First-principles data

Crystal; Space group; System; Theory; Remark; Result
rhombohedral Ga7AlP2Sb6; R3m; -; DFT-PBEsol; -; calculated E_LUMO − E_HOMO 0.000 eV
cubic GdCu4In; F-43m; neutral Gd vacancy defect, 24 atoms per supercell; BEEF-vdW; -; calculated E_LUMO − E_HOMO 0.000 eV
tetragonal Ag2CdGeTe4; I-4; neutral Cd-on-Ge antisite, 32 atoms per supercell; DFT-HSE06; -; calculated E_LUMO − E_HOMO 0.000 eV
monoclinic Ta7NbN8; C2; substitutional O impurity at the N site (site 4 of 4), on 1 of 24 sublattice sites; DFT-PBEsol; -; calculated E_LUMO − E_HOMO 0.000 eV
trigonal W3MoS5Te3; P3m1; substitutional Bi impurity at the Te site (site 1 of 3), on 1 of 9 sublattice sites; rVV10; -; calculated E_LUMO − E_HOMO 0.000 eV
B1 BaO; -; substitutional Zr impurity at the Ba site, on 1 of 16 sublattice sites; DD-r2SCANH; -; calculated E_LUMO − E_HOMO 0.000 eV
triclinic Mg4Si4SeO11; P1; middle pair; DD-RSH-CAM; -; calculated E_LUMO − E_HOMO 5.268 eV
rhombohedral La2CoCrO6; R-3; neutral La vacancy defect, 40 atoms per supercell; DFT-PBEsol; -; calculated E_LUMO − E_HOMO 0.000 eV
ReO3-type WO3; -; substitutional Cu impurity at the W site, on 1 of 8 sublattice sites; DFT-r2SCAN; -; calculated E_LUMO − E_HOMO 0.000 eV
wadsleyite (Mg2SiO4); Imma; substitutional Pt impurity at the Si site, on 1 of 8 sublattice sites; HISS; -; "calculated E_LUMO − E_HOMO 3.029 eV; total magnetization of the cell 2 μ_B; maximum atom-resolved spin moment 0.913 μ_B"
orthorhombic CdSnPAs; I212121; substitutional Ge impurity at the As site, on 1 of 10 sublattice sites; OFR2; -; calculated E_LUMO − E_HOMO 0.000 eV
monoclinic GaAlBN3; P21; neutral Al vacancy defect, 36 atoms per supercell; CAM-B3LYP; -; "calculated E_LUMO − E_HOMO 3.011 eV; total magnetization of the cell 3 μ_B; maximum atom-resolved spin moment 0.567 μ_B"
trigonal Mo4SSe6Te; P3m1; substitutional As impurity at the Se site (site 2 of 6), on 1 of 24 sublattice sites; HSE06+D3(BJ); -; calculated E_LUMO − E_HOMO 0.000 eV
monoclinic Hf5S4Se4Te2; Cm; substitutional Sb impurity at the Se site (site 3 of 4), on 1 of 8 sublattice sites; HSE06+D3(BJ); -; calculated E_LUMO − E_HOMO 0.000 eV
trigonal Hf4TiS10; P-3m1; substitutional Nb impurity at the Ti site, on 1 of 4 sublattice sites; HSE06+D3(BJ); -; calculated E_LUMO − E_HOMO 0.000 eV
tetragonal Pb2Sn2SSe3; P4mm; substitutional Bi impurity at the Se site (site 2 of 3), on 1 of 12 sublattice sites; DFT-HSE06; -; calculated E_LUMO − E_HOMO 0.000 eV
rhombohedral GeSi6; R-3m; neutral Ge vacancy defect, 42 atoms per supercell; GFN1-xTB (tight binding); doubtful: a label or description may not fit the structure that was computed; calculated E_LUMO − E_HOMO 0.000 eV
inverse perovskite Ba3PbO; -; substitutional Sb impurity at the Pb site, on 1 of 7 sublattice sites; DFT-PBEsol; -; calculated E_LUMO − E_HOMO 0.000 eV
rhombohedral Cd5Zn3Se6Te2; R3m; substitutional In impurity at the Zn site (site 1 of 3), on 1 of 9 sublattice sites; r2SCAN+D3(BJ)-ATM; doubtful: the moment doesn't fit the electron count, so bands are partly filled on this k-mesh; calculated E_LUMO − E_HOMO 0.000 eV
rhombohedral AgCuF6; R-3; substitutional Cd impurity at the Cu site, on 1 of 4 sublattice sites; DFT-r2SCAN; doubtful; calculated E_LUMO − E_HOMO 0.000 eV
monoclinic Sn2Ge2SSe7; Pm; -; vdW-DF2; -; calculated E_LUMO − E_HOMO 0.000 eV
monoclinic Hg4SiSe6; Cc; substitutional Bi impurity at the Si site, on 1 of 4 sublattice sites; EV93; -; calculated E_LUMO − E_HOMO 0.000 eV
Cs2TeOF4; Cmcm; Sb substituting for Te, 1 in 4; DD-r2SCANH; -; "calculated E_LUMO − E_HOMO 4.735 eV; total magnetization of the cell 1 μ_B; maximum atom-resolved spin moment 0.136 μ_B"
cubic WGa4; Im-3m; neutral interstitial Ga, 25 atoms per supercell; DFT-r2SCAN; -; calculated E_LUMO − E_HOMO 0.000 eV